r2SCAN+U predicts that SrNi(PO4)2 (C2/m, monoclinic) has a size of the Ni NMR quadrupolar coupling CQ of 3.93 MHz, a highest nuclear quadrupole resonance frequency of nickel of 2.17 MHz, a principal EFG component Vzz at the P site of -2.49 ×10²¹ V/m² and an EFG asymmetry parameter η at the P site of 0.23.
r2SCAN+rVV10 predicts that C9H17NO2 (P-1, triclinic) has a C 2p PDOS per atom integrated over occupied states of 2.9, an occupied C 2p band center relative to the valence band maximum of -4.31 eV, a H 1s PDOS per atom integrated over occupied states of 0.7, an occupied H 1s band center relative to the valence band maximum of -4.83 eV, an O 2p PDOS per atom integrated over occupied states of 4.7 and an occupied O 2p band center relative to the valence band maximum of -2.35 eV.
DFT-r2SCAN gives BaBi7Ti6O24 (P1) a minimum Ti–O interatomic distance of 1.74 Å, a minimum Bi–O interatomic distance of 2.18 Å and a minimum Ba–O interatomic distance of 2.70 Å.
DFT-r2SCAN predicts that Ti5Pt3O (P63/mcm, hexagonal) has a λ_dip (reflectance) of 520 nm and a reflectance at the dip minimum of 48 %.
DFT-r2SCAN gives Ca2Pd4InSn3 (P-4m2, tetragonal) a Re(ε) at 633 nm of -12 and an imaginary permittivity ε″ at 633 nm of 12.
DFT-r2SCAN predicts that AgHf4N3 (R-3m, rhombohedral) has an average Bader volume per Ag atom of 23.4 Å³, an average Bader volume per Hf atom of 12.8 Å³ and an average Bader volume per N atom of 12.0 Å³.
r2SCAN+rVV10 predicts that Na2PbI4 (Cmmm, orthorhombic) has a minimum Na–I interatomic distance of 3.19 Å and a minimum Pb–I interatomic distance of 3.23 Å.
DFT-r2SCAN gives Rb2ReO2F4 (Cmc21) a calculated electronic band gap of 1.05 eV.
r2SCAN+rVV10 predicts that Cs2LiYBr6 (Fm-3m) has an electron effective mass mn* (density of states) of 3.7 mₑ, a conduction band effective density of states Nc at 300 K of 1.8e+20 cm^-3, an energy distance from the lowest conduction band to the next of 0.00 eV, an effective mass of holes of 1.6 mₑ, an effective hole mass for density of states calculations of 6.3 mₑ and a Nv at 300 K of 4e+20 cm^-3.
r2SCAN+rVV10 gives Sr2MgRh (R3m) an average Bader volume per Sr atom of 35.1 Å³, an average Bader volume per Mg atom of 13.6 Å³ and an average Bader volume per Rh atom of 54.0 Å³.
DFT-HSE06 predicts that gallium selenite (P63/m, hexagonal) has a calculated lowest direct bandgap of 5.70 eV and a calculated band gap with SOC of 5.66 eV.
DFT-r2SCAN predicts that CaPd6Bi (P4/mmm, tetragonal) has a g(EF) of 0.25 per eV per atom.
GW (G0W0 from r2SCAN) predicts that Ga3O3(PO4) (R3m, rhombohedral) has a calculated electronic band gap of 6.51 eV.
r2SCAN+U+rVV10 shifted to the HSE06 gap gives AgVBr4 (C2/c, monoclinic) a n∞ of 2.24, a high-frequency relative permittivity of 5.01, a refractive index at 589 nm of 2.77, an optical anisotropy Δn in the long-wavelength limit of 0.298, a birefringence at 589 nm of 1.143 and a direct absorption edge (α = 1 μm⁻¹) of 2.01 eV.
DFT-r2SCAN predicts that Y3ONSe2 (C2/m, monoclinic) has a rigidity modulus of 46.0 GPa, an E of 116 GPa, a ν of 0.26, a ρ of 5.19 g/cc, a K of 76.4 GPa and a Ranganathan–Ostoja-Starzewski anisotropy index of 0.68.
DFT-r2SCAN gives Ca6Pd5In (Immm, orthorhombic) a resistivity–mean free path product along the worst axis of 17.7 ×10⁻¹⁶ Ω m².
DFT-r2SCAN gives CaCu3Zn2 (P6/mmm, hexagonal) an interband contribution to ε2 at 3 eV of 4.9 and an interband contribution to ε2 at 5 eV of 4.7.
DFT-r2SCAN gives KBaYSi2O7 (P21/c, monoclinic) a formation energy from the elements of -3.25 eV atom⁻¹.
r2SCAN+rVV10 gives Cs3BaCd2Cl9 (P-3m1, trigonal) an average Bader volume per Cs atom of 40.4 Å³, an average Bader volume per Ba atom of 25.8 Å³, an average Bader volume per Cd atom of 15.4 Å³ and an average Bader volume per Cl atom of 33.6 Å³.
DFT-r2SCAN gives RbBe2AlF8 (R-3m, rhombohedral) an effective mass of electrons in the (001) plane of 0.65 mₑ and an electron effective mass along c of 0.58 mₑ.
DFT-r2SCAN gives Rh5Ir (Cmmm, orthorhombic) a Rh 4d PDOS per atom integrated over occupied states of 8.1, a centre of gravity of the occupied Rh 4d states with respect to the Fermi energy of -3.21 eV, an Ir 5d PDOS per atom integrated over occupied states of 7.8 and a centre of gravity of the occupied Ir 5d states with respect to the Fermi energy of -3.68 eV.
DFT-r2SCAN predicts that ScPt (Pnma) has a bulk elastic modulus of 130 GPa.
DFT-r2SCAN predicts that θ-TaN (P-6m2) has a spectral reflectance R(λ) at 450 nm of 42 %, a spectral reflectance R(λ) at 550 nm of 41 %, a spectral reflectance R(λ) at 633 nm of 41 % and a spectral reflectance R(λ) at 650 nm of 41 %.
DFT-r2SCAN predicts that Sr4LaMg5 (P4/mmm, tetragonal) has a magnetization of 0.010 T and a P(EF) of 2 %.
DFT-r2SCAN predicts that Ti3ZnN (Cmcm, orthorhombic) has a hyperbolic window width of 0.00 eV and a mean interband ε″ (800–2500 nm) of 27.
DFT-r2SCAN predicts that PtP2O7 (P-1) has a ΔE(VB1–VB2) of 0.20 eV.
r2SCAN+rVV10 predicts that C10H24N2O4 (C2/m) (remark: elastically unstable) has a ρ of 1.17 g/cc.
DFT-r2SCAN predicts that Ti5InGa2 (I4/mcm, tetragonal) has a size of the Ga NMR quadrupolar coupling CQ of 17.2 MHz and a highest nuclear quadrupole resonance frequency of gallium of 8.62 MHz.
DFT-r2SCAN gives Pd2Pt3In (Fddd) a second-order elastic constant C11 of 272 GPa, a second-order elastic constant C12 of 190 GPa, a second-order elastic constant C13 of 149 GPa, a second-order elastic constant C22 of 265 GPa, a second-order elastic constant C23 of 176 GPa and a second-order elastic constant C33 of 309 GPa.
DFT-r2SCAN gives La2RhIr3Si4 (P-4m2, tetragonal) (remark: metallic, and in good metals electrons carry most of the heat) a B/G of 2.57, a longitudinal elastic wave velocity (vl) of 5.06 km s⁻¹, a transverse elastic wave velocity vt of 2.56 km s⁻¹, an average speed of sound of 2.87 km s⁻¹, a Debye temperature θD of 329 K and a κ_min of 0.84 W/m-K.
DFT-r2SCAN gives ScPdPtSn (F-43m, cubic) a Re(ε) at 633 nm of -7.1 and an imaginary permittivity ε″ at 633 nm of 12.
DFT-r2SCAN gives Ba3Sc2ZrO9 (P-3m1) a resistivity–mean free path product along the worst axis of 48.7 ×10⁻¹⁶ Ω m² and a spin polarization of the current of -100 %.